DFT results

Within DFT (PBEsol), Pb2GeSi7 (R3m, rhombohedral) (using the Sn2GeSi7 cell parameters) is found to have a density of states within about 0.2 eV of the Fermi level of 0.133 states/eV per atom. CoCeGe3 (I4mm, tetragonal) (uniaxial strain ∥ [100]: +0.5%) was studied in DFT (r2SCAN), where its density of states within about 0.2 eV of the Fermi level equals 0.975 states/eV per atom, its energy relative to the unstrained cell equals 0.222 meV/atom and its uniaxial stress, positive in tension equals 0.783 GPa. Within DFT-LDA, BaFe2SbAs (I4mm) is found to have a density of states within about 0.2 eV of the Fermi level of 0.774 states/eV per atom. Nb4V2C3 (P31m) was studied in DFT-LDA, where its density of states within about 0.2 eV of the Fermi level equals 0.565 states/eV per atom. Within DFT (PBEsol), MoZr3CN3 (Amm2, orthorhombic) is found to have a density of states within about 0.2 eV of the Fermi level of 0.349 states/eV per atom, a shear modulus (Hill average) of 166.8 GPa, a Young's modulus (Hill average) of 415.3 GPa, a Poisson's ratio (Hill average) of 0.245, a longitudinal speed of sound in a polycrystal of 8.033 km/s and a transverse speed of sound in a polycrystal of 4.669 km/s. Within PBEsol+SOC, Sn2Ag2Ba (I4/mmm, tetragonal) ((100) in-plane biaxial strain of +1.5%) is found to have a density of states within about 0.2 eV of the Fermi level of 0.370 states/eV per atom. Within hybrid DFT (HSE06), BiHf3 (Pm-3n, cubic) is found to have a density of states within about 0.2 eV of the Fermi level of 0.933 states/eV per atom. Within hybrid DFT (HSE06), IrRu2Ti3 (P4/mmm, tetragonal) is found to have a density of states within about 0.2 eV of the Fermi level of 0.411 states/eV per atom. NiLiMg2 (P4/mmm, tetragonal) was studied in TPSS, where its density of states within about 0.2 eV of the Fermi level equals 0.588 states/eV per atom. Within DFT (PBEsol), MgTaNi2 (Fm-3m) (on the lattice of MgTaRu2) is found to have a density of states within about 0.2 eV of the Fermi level of 0.924 states/eV per atom, a mean Fermi velocity of 3.087 10⁵ m/s and a largest spin moment on one atom of 0.000 μB. Within DFT (PBEsol), Ru2Mo3Cr (R-3m, rhombohedral) ((11-20) in-plane biaxial strain of +2.4%) is found to have a density of states within about 0.2 eV of the Fermi level of 0.741 states/eV per atom, an energy relative to the unstrained cell of 23.02 meV/atom and a mean in-plane stress, positive in tension of 10.35 GPa. Within optB86b-vdW, MnGaO3 (P63/mmc) (on the lattice of NiGaO3) is found to have a density of states within about 0.2 eV of the Fermi level of 0.272 states/eV per atom, a spin polarisation near the Fermi level of 100 % and a largest spin moment on one atom of 3.721 μB. Within PBEsol+SOC, PdTiZr (P4/nmm, tetragonal) is found to have a density of states within about 0.2 eV of the Fermi level of 0.879 states/eV per atom. Within r2SCAN+rVV10, CuMnF6 (R-3, rhombohedral) (using the MnAgF6 cell parameters) is found to have a density of states within about 0.2 eV of the Fermi level of 0.457 states/eV per atom, a spin polarisation near the Fermi level of -100 % and a largest spin moment on one atom of 2.570 μB. Within r2SCAN+rVV10, SnCdSe2 (Pmmn) (on the lattice of SnZnSe2) is found to have a density of states within about 0.2 eV of the Fermi level of 0.026 states/eV per atom. Ag2WNbTa2 (Cmmm, orthorhombic) was studied in LDA+SOC, where its density of states within about 0.2 eV of the Fermi level equals 0.609 states/eV per atom. Within hybrid DFT (HSE06), PtSnGe (F-43m, cubic) (using the SnCoGe cell parameters) is found to have a density of states within about 0.2 eV of the Fermi level of 0.280 states/eV per atom and a mean Fermi velocity of 8.316 10⁵ m/s. hexagonal InSc3 was studied in r2SCAN-L, where its density of states within about 0.2 eV of the Fermi level equals 1.865 states/eV per atom. AlCoFeV (F-43m, cubic) was studied in DFT (r2SCAN), where its density of states within about 0.2 eV of the Fermi level equals 0.529 states/eV per atom, its mean Fermi velocity equals 2.134 10⁵ m/s, its spin polarisation near the Fermi level equals 92.93 % and its largest spin moment on one atom equals 0.827 μB. AgPbF6 (P-1) (on the lattice of AgSnF6) was studied in DFT (r2SCAN), where its density of states within about 0.2 eV of the Fermi level equals 0.574 states/eV per atom. Within DFT (PBEsol), PdMoGe (P-62m, hexagonal) is found to have a density of states within about 0.2 eV of the Fermi level of 0.830 states/eV per atom, a shear modulus (Hill average) of 77.95 GPa, a Young's modulus (Hill average) of 208.8 GPa, an elastic constant C11 of 317.4 GPa, an elastic constant C12 of 158.9 GPa and an elastic constant C13 of 183.2 GPa. Within DFT (PBEsol), NbTi2MoB4 (Amm2) (on the lattice of NbW2MoB4) is found to have a density of states within about 0.2 eV of the Fermi level of 0.301 states/eV per atom. Within WC, Sc3PtGa2Al3 (P-62m) is found to have a density of states within about 0.2 eV of the Fermi level of 0.267 states/eV per atom. CuVZr (Imma, orthorhombic) (using the ZrVIr cell parameters) was studied in hybrid DFT (HSE06) (remark: doubtful: the cells may be in different spin or electronic states, so their differences needn't come from the stated change), where its density of states within about 0.2 eV of the Fermi level equals 0.514 states/eV per atom.